DFT results

Crystal  Space group  Case  expt.  Functional  Remark  Formation energy [eV]
ordered Sc0.75Al0.25N  No. 12  Al_Sc^× defect (site 2 of 2), pure-element reservoirs, 32-atom supercell  -  PBE  -  1.9
rhombohedral antimony selenide  -  V_Se^× defect (3-fold site), 35-atom supercell, Se-rich conditions  -  r²SCAN+D3(BJ)  doubtful: it includes the strain energy of another functional's geometry  1.6
CsLaZnTe3  No. 63  V_Cs^× defect, pure-element reservoirs, 36-atom supercell  -  PBE  -  3.0
Ga6P2AsSb3  No. 6  As_P^× defect (site 1 of 2), pure-element reservoirs, 24-atom supercell  -  MACE-MPA-0 (machine-learned potential)  -  0.1
chalcopyrite magnesium silicon nitride  No. 122  Si_N^× defect, pure-element reservoirs, 32-atom supercell  -  LDA  doubtful: it includes the strain energy of another functional's geometry  8.2
In2GaAlAs4  No. 25  As_In^× defect, pure-element reservoirs, 32-atom supercell  -  PBE  -  1.6
ordered Sc0.6Al0.4N  No. 166  V_Sc^× defect (site 2 of 2), pure-element reservoirs, 40-atom supercell  -  PBE  -  9.0
3R-molybdenum diselenide  -  V_Se^× defect (site 1 of 2), 36-atom supercell, Se-rich conditions  -  SevenNet-l3i5 (machine-learned potential)  doubtful: it includes the strain energy of another functional's geometry  2.4
diamond cubic Si  Fd-3m  neutral Si vacancy, 32-atom cell, from the pure elements  Si (diamond, Fd-3m): vacancy formation energy = 3.85 eV  SevenNet-0 (machine-learned potential)  -  2.2
CuAu-I-type GaAs0.5Sb0.5  -  Ga_i^× defect, pure-element reservoirs, 32-atom supercell  -  PBE  doubtful  1.5
ordered AlSe0.5S0.5  -  V_Al^× defect (next to 1 Al and 3 S) in a sheet, pure-element reservoirs, 36-atom supercell  -  revPBE+D3(BJ)  doubtful: it includes the strain energy of another functional's geometry  2.3
zincblende boron phosphide  -  P_B^× defect, 54-atom supercell, P-rich conditions  -  PBEsol  doubtful  2.4
ZrSi2-type hafnium disilicide  -  V_Si^× defect (next to 6 Hf and 2 Si), 30-atom supercell, Hf-rich conditions  -  MACE-MPA-0 (machine-learned potential)  -  0.1
Zr3CN2  No. 2  V_Zr^× defect (next to 2 C and 4 N), pure-element reservoirs, 24-atom supercell  -  PBE  -  4.8
CdZn2S2Se  No. 119  Cu_i^× defect, pure-element reservoirs, 30-atom supercell  -  PBEsol  -  2.3
SiGe5N8  Pm  neutral N vacancy (site 4 of 8), 28-atom cell, from the pure elements  -  PBEsol  -  2.7